Simulation summary

| Formula | Symmetry | System | Method | Calculated electronic band gap [eV] | measured |
|---|---|---|---|---|---|
| Ba2La4Al3Ti2WO18 | P-3 | - | HSE06 | 1.22 | - |
| BiInO₃ | P2₁/c, no. 14 | - | r2SCAN+rVV10 | 2.84 | - |
| SrC₃ | P1̄, no. 2 | - | r2SCAN+rVV10 | 0.00 | - |
| Cd6BeCoCr16S32 | P3m1 | - | HSE06 | 1.87 | - |
| SnF4 | I4/mmm | - | HSE06 | 5.64 | - |
| Mn₆N | C2/m, no. 12 | - | r2SCAN | 0.00 | - |
| MgBeSe₂ | P4̄2₁m, no. 113 | - | r2SCAN+rVV10 | 2.03 | - |
| ScF₃ | P222₁, no. 17 | - | DD-r2SCANH | 11.16 | - |
| HgSc8Cr8F48 | F-43m | - | r2SCAN+U | 1.97 | - |
| chalcopyrite CdSiAs2 | I-42d | - | DD-RSH-CAM with spin-orbit coupling | 1.46 | band gap = 1.6 eV |
| Be₂Al₆O₁₁ | P1̄, no. 2 | - | HSE06 | 7.84 | - |
| Ba₂Sr₂Mn₂TaSbO₁₁F | I4₁, no. 80 | - | HSE06 | 1.54 | - |
| Ge₂TeS | Pmc2₁, no. 26 | - | G0W0 with spin-orbit coupling | 1.13 | - |
| PbSnTe₂ | R3̄m, no. 166 | - | HSE06 with spin-orbit coupling | 0.06 | - |
| CdInSiO₄F | P2₁2₁2₁, no. 19 | without spin polarization | r2SCAN | 2.47 | - |
| CaB3O4(OH)3 | P21/c | - | r2SCAN0 | 8.85 | - |